At the r2SCAN level, Os35Cu in P-6m2 (no spin) shows a D_calc of 22.19 g/cm³, a cohesive energy of 7.97 eV atom⁻¹ and a N(EF) of 0.581 per eV per atom.
According to r2SCAN+rVV10, Cs5As3O10 in C2 has a D_calc of 4.39 g/cm³, an energy relative to the most stable decomposition products of 8 meV per atom and a cohesive energy of 4.14 eV atom⁻¹.
At the r2SCAN level, Sc15Ru8Pt8Si in F-43m shows a D_calc of 9.64 g/cm³, an energy relative to the most stable decomposition products of 54 meV per atom, a cohesive energy of 6.02 eV atom⁻¹ and a N(EF) of 0.30 per eV per atom.
At the r2SCAN level, Pb2O3 in P21/c shows a D_calc of 9.82 g/cm³, an energy relative to the most stable decomposition products of 9 meV per atom and a cohesive energy of 3.93 eV atom⁻¹. Experiment gives it a density of 10.05 g/cm³ (298 K).
At the r2SCAN level, Na6Zn3(AsO4)4 in I-43d shows a D_calc of 3.37 g/cm³, an energy relative to the most stable decomposition products of 8 meV per atom and a cohesive energy of 4.08 eV atom⁻¹.
At the r2SCAN level, La2YIr in Pnma shows a D_calc of 7.63 g/cm³, an energy relative to the most stable decomposition products of 29 meV per atom, a cohesive energy of 5.31 eV atom⁻¹ and a N(EF) of 0.89 per eV per atom.
According to r2SCAN, Nb4WCN4 in C2 has a D_calc of 9.60 g/cm³, an energy relative to the most stable decomposition products of 57 meV per atom, a cohesive energy of 7.10 eV atom⁻¹ and a N(EF) of 0.10 per eV per atom.
According to r2SCAN, RhVO4 in P-42_1m has a D_calc of 5.99 g/cm³, an energy relative to the most stable decomposition products of 19 meV per atom and a cohesive energy of 5.40 eV atom⁻¹.
According to r2SCAN, BeAlSiAs3 in C2 has a D_calc of 3.94 g/cm³, an energy relative to the most stable decomposition products of 32 meV per atom and a cohesive energy of 3.82 eV atom⁻¹.
According to r2SCAN+rVV10, SiOSe3 in P3_1 has a D_calc of 3.48 g/cm³, an energy relative to the most stable decomposition products of 114 meV per atom and a cohesive energy of 4.11 eV atom⁻¹.
At the r2SCAN level, Rh in P63/mmc shows a D_calc of 12.44 g/cm³, an energy relative to the most stable decomposition products of 22 meV per atom, a cohesive energy of 5.42 eV atom⁻¹ and a N(EF) of 1.33 per eV per atom. In the lab, Rh (Fm-3m) shows a cohesive energy of 5.752 eV per atom (sublimation energy). In the lab, Rh (fcc, Fm-3m) shows a density of 12.4 g/cm³ (293 K).
At the r2SCAN level, RaCu2ThS4 in C2/m shows a D_calc of 6.04 g/cm³, an energy relative to the most stable decomposition products of 8 meV per atom and a cohesive energy of 4.94 eV atom⁻¹.
According to r2SCAN, WNiP6 in C2/m has a D_calc of 5.44 g/cm³, an energy relative to the most stable decomposition products of 214 meV per atom, a cohesive energy of 4.25 eV atom⁻¹ and a N(EF) of 0.41 per eV per atom.
According to r2SCAN, Heusler Co2MnSi in Fm-3m has a D_calc of 7.66 g/cm³, an energy relative to the most stable decomposition products of -122 meV per atom, a cohesive energy of 4.83 eV atom⁻¹ and a N(EF) of 0.28 per eV per atom.
According to r2SCAN, Ti2Au2C in P-3m1 has a D_calc of 11.32 g/cm³, an energy relative to the most stable decomposition products of 40 meV per atom, a cohesive energy of 5.39 eV atom⁻¹ and a N(EF) of 0.44 per eV per atom.
According to r2SCAN, CuAu6Al2 in Fmmm has a D_calc of 14.85 g/cm³, an energy relative to the most stable decomposition products of 1 meV per atom, a cohesive energy of 3.75 eV atom⁻¹ and a N(EF) of 0.27 per eV per atom.
According to r2SCAN+rVV10, Sr3Ta4O13 in P21 has a D_calc of 7.33 g/cm³, an energy relative to the most stable decomposition products of 18 meV per atom and a cohesive energy of 7.15 eV atom⁻¹.
According to r2SCAN, La2Ti3O9 in P2/m has a D_calc of 5.36 g/cm³, an energy relative to the most stable decomposition products of 22 meV per atom and a cohesive energy of 6.95 eV atom⁻¹.
At the r2SCAN level, Y3Ni2Si3 in Cmcm shows a D_calc of 5.33 g/cm³, an energy relative to the most stable decomposition products of 4 meV per atom, a cohesive energy of 5.31 eV atom⁻¹ and a N(EF) of 0.31 per eV per atom.
According to r2SCAN+rVV10, Al4BiSb3 in P-43m has a D_calc of 4.75 g/cm³, an energy relative to the most stable decomposition products of 9 meV per atom and a cohesive energy of 3.41 eV atom⁻¹.
At the r2SCAN+U+rVV10 level, PdV2F12 in R-3 shows a D_calc of 3.92 g/cm³ and an energy relative to the most stable decomposition products of -16 meV per atom.
According to r2SCAN, LaAc2GaN3 in P2_1 has a D_calc of 8.37 g/cm³, an energy relative to the most stable decomposition products of 21 meV per atom and a cohesive energy of 5.26 eV atom⁻¹.
At the r2SCAN level, Ca2ZrO4 in Pmc2_1 shows a D_calc of 4.25 g/cm³, an energy relative to the most stable decomposition products of 51 meV per atom and a cohesive energy of 6.47 eV atom⁻¹.
At the r2SCAN+rVV10 level, Ba6Bi2Mg2Te5 in R-3m shows a D_calc of 5.33 g/cm³ and a cohesive energy of 3.96 eV atom⁻¹.